Simulation summary

Y4Pt5Zn (C2/m) by r²SCAN => lightness in the CIE L*a*b* color space 74, CIELAB a* (+ red, − green) 1, b* value -3, C*ab 3
tetragonal Zn₅CuNi (P4/mmm) by r²SCAN => lightness in the CIE L*a*b* color space 81, CIELAB a* (+ red, − green) 10, b* value 1, C*ab 10
orthorhombic Zn₅Pt₆Si (Immm) by r²SCAN => lightness in the CIE L*a*b* color space 78, CIELAB a* (+ red, − green) 2, b* value 8, C*ab 8
monoclinic SnAlZr₂ (P2₁/m) by r²SCAN => lightness in the CIE L*a*b* color space 75, CIELAB a* (+ red, − green) 0.00, b* value 5, C*ab 5
rhombohedral Ni₈MgSc₃ (R3m) by r²SCAN => lightness in the CIE L*a*b* color space 81, CIELAB a* (+ red, − green) 3, b* value 5, C*ab 5
Sc3Ru2PdGa3 (P-62m) by r²SCAN => lightness in the CIE L*a*b* color space 76, CIELAB a* (+ red, − green) -1, b* value -2, C*ab 2
ScNi4Ge2 (P42/mnm) by r²SCAN => lightness in the CIE L*a*b* color space 80, CIELAB a* (+ red, − green) 3, b* value 6, C*ab 7
tetragonal Sn₃ZnRh₄La₂ (P4̄m2) by r²SCAN => lightness in the CIE L*a*b* color space 78, CIELAB a* (+ red, − green) 0.00, b* value 0.00, C*ab 0.00